compound	system	method	remark	a-axis phonon-limited resistivity at 295 K [μΩ cm]	electrical resistivity due to phonon scattering at 295 K, current along b [μΩ cm]	phonon-limited electrical resistivity along c at 295 K [μΩ cm]	phonon-limited ρ (295 K, from direction-averaged σ) [μΩ cm]	EMFP at 295 K (ρλ product / phonon-limited resistivity) [nm]
C54 TiSi₂	a is the shortest and c the longest lattice vector	r2SCAN + Boltzmann transport with electron-phonon scattering	this method missed its lab check	10.2	11.3	11.6	11.0	11.1